At the r2SCAN on HSE06 geometries level, Sn on Ga's site next to a vacancy of N in wurtzite GaN (space group P63mc) (charge +1, spin 1/2, about C1 symmetry) shows a net spin magnetization summed over all Ga sites of 0.51 electrons, a net spin magnetization summed over all N sites of 0.38 electrons and a net spin magnetization summed over all Sn sites of 0.11 electrons. According to HSE06, the Zn_Ga-Mg_Ga associate in monoclinic Ga₂O₃ (charge 0, spin 1, on the Ga site with 4 O at a mean 1.84 Å and the Ga site with 6 O at a mean 2.00 Å, about C1 symmetry) (remark: the ground state is unsure) has a net spin magnetization summed over all Ga sites of -0.04 electrons, a net spin magnetization summed over all Mg sites of 0.00 electrons, a net spin magnetization summed over all O sites of 2.04 electrons and a net spin magnetization summed over all Zn sites of 0.01 electrons.